Formula & System & Functional & Remark & Result \\
\hline
TiN(111):NH (one NH in each N site of the next layer to grow) & reaction N-H* + RuCp2 → N-Ru(C5H5)* + CpH (RuCp2 = bis(cyclopentadienyl)ruthenium), cell footprint 0.93 nm² & rev-vdW-DF2//r2SCAN+rVV10 & not checked against measurements & ΔE$_r$ for non-interacting reactants going to non-interacting products 0.81 eV \\
bare Ru(0001) & reaction Al(iBu)3 → Al(iBu)2* + iBu* (Al(iBu)3 = triisobutylaluminium) at a full inhibitor layer of aniline (bound by aniline → C6H6N* + ½ H2; 1.9 per nm²), 1.57 nm² cell & r2SCAN+rVV10 & an unconfirmed saddle & Al–C distance between the reacting atoms in the transition state 2.97 Å; Al–Ru distance between the reacting atoms in the transition state 2.46 Å; C–Ru distance between the reacting atoms in the transition state 2.26 Å \\
clean (111) surface of copper & reaction Ru(EtCp)2 → Ru(EtCp)* + EtCp* (Ru(EtCp)2 = bis(ethylcyclopentadienyl)ruthenium) at a full inhibitor layer of 1-hexene (bound by BuCHCH2 → C6H11* + ½ H2; 2.7 per nm²), less one molecule per cell,, 10 Pa gas pressure, 1.48 nm² cell & transition-state theory on optB88-vdW//r2SCAN+rVV10 & not checked against measurements; from a constrained structure, not a true saddle; the inhibitors move aside, over an unknown barrier; with estimated vibrations & log10 of the first-order rate constant for reaction of the adsorbed species, in s⁻¹, at 250 °C -4.4 \\
amorphous HfO2 with 6.7 OH per nm² & reaction [C6H5N]H* + LaCp3 → [C6H5N]La(C5H5)2* + CpH (LaCp3 = tris(cyclopentadienyl)lanthanum) at a full inhibitor layer of aniline (bound by aniline + OH* → C6H6N* + H2O; 4.2 per nm²), less one molecule per cell,, 1.19 nm² cell & optB88-vdW//r2SCAN+rVV10 & not checked against measurements; one patch of a glass that a learned potential made & energy of the transition state with respect to the separated reactants 0.50 eV; transition-state energy relative to the adsorbed state 1.84 eV; adsorbed-product state energy with respect to the isolated reactants 0.28 eV; ΔE$_r$ for non-interacting reactants going to non-interacting products 0.05 eV \\